HSE06 run on a Ga dangling bond (backed by three N) with added SH near the interface of Si3N4 on the polar faces of GaN, 0.6 Å into the GaN from interface 1, the Ga face, (0001), of GaN against Si3N4 (remark: one site in one model; the defect moves or rebonds away from this site; the site was built around H, so may be tight; a lower structure may be missing; the passivant also bonds to other atoms; a nearby site is lower; a lower state of another sort isn't counted; its depth differs with its charge; not checked against measurements) finished: E_b(SH) relative to the isolated SH radical, E_b > 0 if bound, E_F = E_C of GaN = 1.46 eV